Crystal; Space group; System; Theory; Result
KFe4F13; I-4, #82; -; PBE+U; cell volume per atom 12.0 Å³/atom
Fe3PtNi2; Cmmm, #65; under +3.6% shear between [001] and [100]; EAM (force field); "strain energy per atom 4.234 meV per atom; σ_shear 3.275 GPa"
C3H9IPb; P2_1/m, #11; -; r²SCAN+D3(BJ); cell volume per atom 12.9 Å³/atom
Fe4STe3; P4mm, #99; (001) biaxial strain, ε = +4.5%; DFT-LDA; "near-Fermi-level density of states (DOS, window half-width ≈ 0.2 eV) 0.877 states/eV per atom; spin polarization near E_F 14.63 %; maximum site-projected spin moment 2.122 Bohr magnetons"
WCoNi2Ge2; P4mm, #99; -; DFT (PBEsol); net magnetization 0.11 Bohr magnetons per atom
Sn2PbCdS4; Cmmm, #65; -; r2SCAN meta-GGA; ΔE_f -0.53 eV/atom
Hf5ZrC2P2; Amm2, #38; (100) biaxial strain, ε_∥ = +3%, ε_⊥ = 0; r²SCAN-L; near-Fermi-level density of states (DOS, window half-width ≈ 0.2 eV) 0.392 states/eV per atom
V3MnGa2C2; P-3m1, #164; P-3m1 chemical order, 0% hetero-pairs; DFT (PBEsol); net magnetization 0.27 Bohr magnetons per atom
Cs2LiCrH6; P-3m1, #164; ferromagnetic; DFT-LDA; maximum site-projected spin moment 2.049 Bohr magnetons
beta-GeS2; P21/c; -; r²SCAN+rVV10; calculated smallest valence-to-conduction band gap at the same k-point 2.720 eV
Pd2Cu7Sn3; P3m1; -; DFT (PBEsol); "mass density 9.773 g/cm³; average nearest-neighbor distance ⟨d_NN⟩ 2.612 Å; unit cell dimension a 4.316 Å; cell length c 10.68 Å; average nearest-neighbor distance at the 14-coordinate Pd site 2.836 Å"
MgCd3SeTe3; Cm, #8; -; r2SCAN meta-GGA; CBM effective mass 0.13 m0
Ga2AlN2P; Imm2, #44; -; HSE06 hybrid DFT; calculated E_gap 1.14 eV
MnFe5GeGa; Amm2; +1.5% uniaxial strain along [010]; rMS-RPBEl; net magnetization 1.52 Bohr magnetons per atom
Au5In; P2/m; -; DFT-LDA; near-Fermi-level density of states (DOS, window half-width ≈ 0.2 eV) 0.309 states/eV per atom
Tb3Ga5O12 garnet; -; -; r2SCAN meta-GGA; maximum site-projected spin moment 5.913 Bohr magnetons